Formula & System & Functional & Remark & Minimum activation energy for a single N$_2$ diffusion jump in the 0 charge state [eV] \\
\hline
interstitial N$_2$ in low-density a-InGaZnO$_4$ (5.53 g/cm³) & mean over sites beside voids & HSE & a learned potential made the glass; not checked against measurements; a lower hop is often missed; one hop doesn't show how mobile it is & 1.85 \\